Simulation summary

Calculations on the (001) face of Al2CuTi3 in P2/m, #10 (6.8 Å thick film) with DFT (PBEsol) yield a γ_surf of 1.94 J m⁻².
With DFT (PBEsol), we obtain for the (11-20) face of Al2PtSr in R-3m, #166 (4.3 Å thick film) a γ_surf of 1.09 J m⁻².
With DFT (LDA), we obtain for the (110) face of ZnAgMn in P4/nmm, #129 (3.9 Å thick film) (remark: doubtful: it includes the strain energy of another functional's geometry) a γ_surf of 1.83 J m⁻².
With hybrid DFT (HSE06), we obtain for the (001) face of Ta2Ti2C3 in C2/m, #12 (10.4 Å thick film) (remark: doubtful: it includes the strain energy of another functional's geometry) a γ_surf of 2.41 J m⁻².
Calculations on the (11-20) face of NbLaSi3 in P63/mmc, #194 (12.4 Å thick film) with PET-MAD-S 1.6 (machine-learned potential) yield a γ_surf of 1.63 J m⁻².
With hybrid DFT (HSE06), we obtain for the (11-20) face of ordered Ba0.75Sr0.25 in P-6m2, #187 (6.4 Å thick film) (remark: doubtful: it includes the strain energy of another functional's geometry) a γ_surf of 0.32 J m⁻².
Calculations on the (110) surface of Y3ScIn4 in P4/mmm (7.7 Å film) with DFT (r2SCAN) yield a γ_surf of 0.96 J m⁻².
Calculations on the (100) face of MoV8 in I4/mmm, #139 (4.5 Å thick film) with DFT (PBEsol) yield a γ_surf of 2.83 J m⁻².
With hybrid DFT (HSE06), we obtain for the (100) face of Zn5Ti2Si in Pbam, #55 (5.5 Å thick film) (remark: doubtful: it includes the strain energy of another functional's geometry) a γ_surf of 1.85 J m⁻².
Calculations on the (010) face of Al3GaInSb5 in Imm2, #44 (4.4 Å thick film) with r2SCAN+SOC (remark: doubtful: it includes the strain energy of another functional's geometry) yield a γ_surf of 0.48 J m⁻².
With DFT (LDA), we obtain for the (11-20) surface of Fe7Co in P-6m2 (4.9 Å film) (remark: doubtful: it includes the strain energy of another functional's geometry) a γ_surf of 4.96 J m⁻².
Calculations on the (001) face of CoGe in Pnma, #62 (9.1 Å thick film) with DFT (LDA) (remark: doubtful: it includes the strain energy of another functional's geometry) yield a γ_surf of 2.17 J m⁻².
Calculations on the (001) face of Zn3Ag2Au6 in C2/m, #12 (10.3 Å thick film) with rVV10+SOC yield a γ_surf of 1.24 J m⁻².
With DFT (PBEsol), we obtain for the (110) surface of VAlO3 in P21/m (10.4 Å film) (remark: not the ground state) a γ_surf of 0.95 J m⁻².
Calculations on the (100) face of InCd2NaS4 in I-42m, #121 (15.1 Å thick film) with MS1 (remark: doubtful: it includes the strain energy of another functional's geometry) yield a γ_surf of 0.55 J m⁻².
With PET-OMAD-S (machine-learned potential), we obtain for the (110) face of PdTa5 in P4/mmm, #123 (7.0 Å thick film) a γ_surf of 2.50 J m⁻².
Calculations on the (10-10) surface of hR24-WB3 in R-3m (7.5 Å film) with WC (remark: doubtful: it includes the strain energy of another functional's geometry) yield a γ_surf of 3.82 J m⁻².
With DFT (r2SCAN), we obtain for the (001) face of In2Ca4O in I41/amd, #141 (6.8 Å thick film) a γ_surf of 0.73 J m⁻².
Calculations on the (11-20) face of ScLuLa2O6 in P-6m2, #187 (3.8 Å thick film) with SevenNet-0 (machine-learned potential) yield a γ_surf of 0.85 J m⁻².
With PET-OMat-S (machine-learned potential), we obtain for the (10-10) face of Bi2PdCa6 in P-62m, #189 (7.2 Å thick film) a γ_surf of 0.46 J m⁻².
Calculations on the (110) face of In3Pd2Mg2 in C2/m, #12 (7.8 Å thick film) with SCAN+rVV10 (remark: doubtful: it includes the strain energy of another functional's geometry) yield a γ_surf of 0.95 J m⁻².
With DFT (LDA), we obtain for the (100) face of FeHf4 in I4/m, #87 (11.5 Å thick film) (remark: doubtful: it includes the strain energy of another functional's geometry) a γ_surf of 2.04 J m⁻².
With hybrid DFT (HSE06), we obtain for the (11-20) surface of WB2 in R-3m (6.0 Å film) (remark: doubtful: it includes the strain energy of another functional's geometry) a γ_surf of 3.17 J m⁻².
With r2SCAN+SOC, we obtain for the (110) face of CdS in P42/mnm, #136 (12.5 Å thick film) (remark: doubtful: it includes the strain energy of another functional's geometry) a γ_surf of 1.16 J m⁻².